Simulation summary

TaMoN (space group P3m1) was studied in DFT-PBE, where its density of states within about 0.2 eV of the Fermi level equals 0.644 states/eV per atom, its mean Fermi velocity equals 5.359 10⁵ m/s, its Drude plasma energy (mean over directions) equals 6.505 eV, its Drude plasma energy (in the basal plane) equals 6.224 eV, its Drude plasma energy (along c) equals 7.032 eV and its resistivity times mean free path, ρλ (mean over directions) equals 6.853 10⁻¹⁶ Ω m².
Within DFT-PBE, PtNiSi2 (space group Pmc21) (at 10 GPa) is found to have a density of states within about 0.2 eV of the Fermi level of 0.232 states/eV per atom.
HfWS4 (space group C2/m) (cell parameters taken from HfZrS4) was studied in optB88-vdW, where its density of states within about 0.2 eV of the Fermi level equals 0.740 states/eV per atom.
WN (space group C2/m) was studied in TPSS, where its density of states within about 0.2 eV of the Fermi level equals 0.171 states/eV per atom and its mean Fermi velocity equals 3.981 10⁵ m/s.
Pt2Cu3Al5 (space group P4/mmm) ((001) plane strained biaxially by -1.5%) was studied in DFT (r2SCAN), where its density of states within about 0.2 eV of the Fermi level equals 0.246 states/eV per atom, its energy relative to the unstrained cell equals 2.872 meV/atom and its mean in-plane stress, positive in tension equals -1.292 GPa.
Within TPSS, BaLu2Zr (space group P-6m2) is found to have a density of states within about 0.2 eV of the Fermi level of 1.144 states/eV per atom and a mean Fermi velocity of 2.657 10⁵ m/s.
Within AM05, CoZnTe2 (space group P-3m1) (uniaxial strain ε = -1.5% along [11-20]) is found to have a density of states within about 0.2 eV of the Fermi level of 0.685 states/eV per atom, a mean Fermi velocity of 4.488 10⁵ m/s, an energy relative to the unstrained cell of 1.023 meV/atom and a uniaxial stress, positive in tension of -1.105 GPa.
Within DFT-PBEsol, ZrW (space group Cmmm) (cell parameters taken from ZrTa) is found to have a density of states within about 0.2 eV of the Fermi level of 1.351 states/eV per atom, a mean Fermi velocity of 4.688 10⁵ m/s, a shear modulus (Hill average) of 38.94 GPa, a Young's modulus (Hill average) of 106.4 GPa, a Poisson's ratio (Hill average) of 0.366 and a longitudinal speed of sound in a polycrystal of 3.958 km/s.
LiAgGa2 (space group Fm-3m) was studied in vdW-DF2, where its density of states within about 0.2 eV of the Fermi level equals 0.353 states/eV per atom, its mean Fermi velocity equals 11.46 10⁵ m/s, its elastic constant C11 equals 31.74 GPa, its elastic constant C12 equals 35.10 GPa and its elastic constant C44 equals 12.54 GPa.
Within DFT-PBEsol, HfVSe4 (space group Cmmm) (uniaxial strain ε = +1% along [100]) is found to have a density of states within about 0.2 eV of the Fermi level of 0.649 states/eV per atom, a spin polarisation near the Fermi level of 83.31 %, a largest spin moment on one atom of 1.180 μB, an energy relative to the unstrained cell of 0.967 meV/atom and a uniaxial stress, positive in tension of 1.115 GPa.
Zr2Ag (space group I4/mmm) (at 1.5 GPa) was studied in DFT-PBEsol, where its density of states within about 0.2 eV of the Fermi level equals 0.664 states/eV per atom, its mean Fermi velocity equals 4.115 10⁵ m/s, its Drude plasma energy (mean over directions) equals 4.290 eV, its Drude plasma energy (in the basal plane) equals 4.127 eV, its Drude plasma energy (along c) equals 4.597 eV and its resistivity times mean free path, ρλ (mean over directions) equals 13.33 10⁻¹⁶ Ω m².
CsCl-type RuSi (space group Pm-3m) was studied in DFT (LDA) (remark: doubtful), where its density of states within about 0.2 eV of the Fermi level equals 0.124 states/eV per atom.
BaPtAl (space group P-6m2) was studied in LAK, where its density of states within about 0.2 eV of the Fermi level equals 0.880 states/eV per atom.
Within optB88-vdW, hcp Au (space group P63/mmc) (-0.5% biaxial strain in the (11-20) plane) (remark: doubtful) is found to have a density of states within about 0.2 eV of the Fermi level of 0.301 states/eV per atom.
Within DFT-PBE, PtNiGeSi (space group P21/m) (uniaxial strain ε = +1% along [100]) is found to have a density of states within about 0.2 eV of the Fermi level of 0.366 states/eV per atom, an energy relative to the unstrained cell of 0.630 meV/atom and a uniaxial stress, positive in tension of 1.539 GPa.
CuAl3 (space group R-3m) was studied in DFT-PBE, where its density of states within about 0.2 eV of the Fermi level equals 0.361 states/eV per atom.
ScCu2PS2 (space group I4/mmm) was studied in DFT-PBE, where its density of states within about 0.2 eV of the Fermi level equals 0.740 states/eV per atom.
Within optB88-vdW, Ni4Mn3Al (space group Im-3m) is found to have a density of states within about 0.2 eV of the Fermi level of 0.788 states/eV per atom, a spin polarisation near the Fermi level of -46.94 % and a largest spin moment on one atom of 3.442 μB.
MoReSe4 (space group P-6m2) was studied in DFT (LDA), where its density of states within about 0.2 eV of the Fermi level equals 0.623 states/eV per atom and its largest spin moment on one atom equals 0.001 μB.
LaBiRu2O6 (space group R32) (at 7.5 GPa) was studied in LAK, where its density of states within about 0.2 eV of the Fermi level equals 0.411 states/eV per atom, its spin polarisation near the Fermi level equals -99.83 % and its largest spin moment on one atom equals 0.756 μB.
Within DFT (LDA), AlBAs2 (space group P-3m1) is found to have a density of states within about 0.2 eV of the Fermi level of 0.342 states/eV per atom.
Within DFT-PBEsol, BaCuZrO4 (space group I4mm) (remark: doubtful) is found to have a density of states within about 0.2 eV of the Fermi level of 0.102 states/eV per atom.
HfZr2TiN4 (space group Pmm2) was studied in DFT-PBE, where its density of states within about 0.2 eV of the Fermi level equals 0.295 states/eV per atom.
RbC8 (space group P6/mmm) ((0001) plane strained biaxially by +1.5%) was studied in DFT-PBE, where its density of states within about 0.2 eV of the Fermi level equals 0.246 states/eV per atom, its energy relative to the unstrained cell equals 11.61 meV/atom and its mean in-plane stress, positive in tension equals 8.717 GPa.